[r2SCAN shifted to the HSE06 gap] PrMoO4Cl in P21/c: refractive index at 589 nm (along c) = 2.13, refractive index at 589 nm (along b) = 2.15, refractive index at 589 nm (along a) = 2.16
[r²SCAN] Bi1 Ni4 Sb12 in Im3̄: formation energy = -0.06 eV per atom
[r²SCAN] Co2 Ge1 in Pnma: magnetisation = 0.58 T, spin polarisation at Fermi level = -45 %
[r²SCAN] Ce1 Ni3 in P6₃/mmc: calculated band gap = 0.00 eV
[r²SCAN] F1 O4 Pa1 V1 in C2/m: sizes of spin moments (with spin-orbit coupling, V) = 0.63 μB
[GW (G₀W₀@r2SCAN)] Al1 F6 Sc1 in Fm3̄m: calculated least direct gap = 12.47 eV, quasiparticle weight at valence top = 0.81, quasiparticle weight at conduction bottom = 0.90
[r²SCAN] Cs1 Gd1 O2 in P6₃/mmc: mean Bader charge (Cs) = 0.78 e, mean Bader charge (Gd) = 2.09 e, mean Bader charge (O) = -1.44 e
[r²SCAN] B2 Bi1 Li1 O6 in R3̄: field gradient Vzz (O) = 9.57 ×10²¹ V/m², field gradient's asymmetry (O) = 0.85, quadrupole coupling size (O) = 5.92 MHz, highest NQR line (O) = 1.61 MHz
[r²SCAN] NH4LiBeF4 in Pna21: bulk modulus = 36 GPa
[r²SCAN] C4 Ga1 Zr6 in Cmcm: band centre from the Fermi level (filled shells, C 2p) = -2.84 eV
[r²SCAN] Cr1 Pd1 Pt4 in Pmmm: states at the Fermi level per eV per atom of its element (Cr 3d) = 1.05, states at the Fermi level per eV per atom of its element (Pd 4d) = 1.44, states at the Fermi level per eV per atom of its element (Pt 5d) = 1.18
[r2SCAN + spin-orbit coupling] Ge1 Pt1 Te1 in Pca2₁: valence spin splitting = 120 meV, conduction spin splitting = 37 meV
[r²SCAN] Ti2Nb6Rh in C2/m: unscreened plasma energy of free electrons = 4.12 eV, least unscreened plasma energy over polarisations = 3.89 eV, lowest plasmon = 20.27 eV, plasmonic quality −ε1/ε2 at 633 nm = 0.30, sunlight absorbed by an opaque piece = 31 %, daylight through a 10 nm film = 16 %
[r²SCAN] Sr2IrCuGa4 in Amm2: colour CIELAB (L*) = 77, colour CIELAB (a*) = 7, colour CIELAB (b*) = 12, colour CIELAB (C*) = 14
[r²SCAN] DyRh2Si2 in I4/mmm: resistivity times mean free path along worst axis = 19.1 ×10⁻¹⁶ Ω m²
[r2SCAN + spin-orbit coupling] F6 Sr2 Zn1 in P2₁/c: valence spin splitting = 0.00 meV, valence spin splitting coefficient α = 0.00 eV Å, conduction spin splitting = 0.00 meV, conduction spin splitting coefficient α = 0.00 eV Å
[r²SCAN] RbOsTeO6 in P312: electron mass (in the ab plane) = 1.2 m_e, electron mass (along c) = 44 m_e
[r²SCAN] O12 Sr4 Ti3 Zn1 in Im3̄m: field gradient's asymmetry (Ti) = 0.00, quadrupole coupling size (Ti) = 9.31 MHz, highest NQR line (Ti) = 1.99 MHz
[r²SCAN] HfNbZn4 in F-43m: unscreened plasma energy of free electrons = 2.60 eV, lowest plasmon = 15.36 eV, sunlight absorbed by an opaque piece = 44 %, daylight through a 10 nm film = 26 %, mean interband ε2 from 800 to 2500 nm = 41
[r2SCAN+U+rVV10] K3Tl3NiBr8 in R-3m: volume = 36.1 Å³ per atom
[r2SCAN shifted to the HSE06 gap] Ce1 F5 Rb1 in C2/c: refractive index at long wavelengths = 1.60, electronic permittivity = 2.57, refractive index at 589 nm = 1.63, birefringence at long wavelengths = 0.059, birefringence at 589 nm = 0.064, Abbe number = 29
[r2SCAN+rVV10] As2 Hg1 K4 in R3̄m: electron mass (in the ab plane) = 0.33 m_e, electron mass (along c) = 0.22 m_e
[r²SCAN] Au3 B1 Zr5 in P6₃/mcm: reflectance (450 nm) = 51 %, reflectance (550 nm) = 57 %, reflectance (633 nm) = 64 %, reflectance (650 nm) = 64 %
[r²SCAN] Ca1 F1 Mg1 Nb1 O4 in C2/c: electrons per atom (filled shells, Nb 4d) = 2.7, band centre from the valence band top (filled shells, Nb 4d) = -2.53 eV, electrons per atom (filled shells, O 2p) = 5.0, band centre from the valence band top (filled shells, O 2p) = -1.34 eV, electrons per atom (filled shells, F 2p) = 5.8, band centre from the valence band top (filled shells, F 2p) = -2.67 eV
[r2SCAN+U shifted to the HSE06 gap] AgCuFe2O4 in P-6m2: refractive index at long wavelengths = 2.53, electronic permittivity = 6.40, refractive index at 589 nm = 3.12, birefringence at long wavelengths = 0.098, birefringence at 589 nm = 0.244, onset of direct absorption at 1 per μm = 2.01 eV
[r2SCAN+U] Cu1 F5 Ga1 in Immm: mean Bader charge (Cu) = 1.50 e, mean Bader charge (Ga) = 2.25 e, mean Bader charge (F) = -0.75 e
[r²SCAN] Hf3ZrIr12 in P4/mmm: nearest neighbours (Ir–Ir) = 2.78 Å, nearest neighbours (Hf–Ir) = 2.79 Å, nearest neighbours (Zr–Ir) = 2.79 Å
[r²SCAN] Mg1 Nb5 Rh6 in P2/m: electrons per atom (filled shells, Nb 4d) = 4.1, band centre from the Fermi level (filled shells, Nb 4d) = -2.64 eV, electrons per atom (filled shells, Rh 4d) = 8.3, band centre from the Fermi level (filled shells, Rh 4d) = -3.04 eV
[HSE] Cd1 Pu1 Rb2 Se4 in P2/m: calculated band gap = 1.15 eV
[r2SCAN+rVV10] C28H28CuN2O8 in P-1: elastic constant (C11) = 14.2 GPa, elastic constant (C12) = 6.8 GPa, elastic constant (C13) = 8.6 GPa, elastic constant (C22) = 31.2 GPa, elastic constant (C23) = 7.2 GPa, elastic constant (C33) = 25.9 GPa
[HSE] Br2 Ca7 H12 in P6̄: calculated least direct gap = 4.92 eV, calculated band gap with spin-orbit coupling = 4.65 eV
[r2SCAN+rVV10] Cs2 Np2 S3 Se1 in P3m1: field gradient Vzz (Se) = 0.91 ×10²¹ V/m², field gradient's asymmetry (Se) = 0.82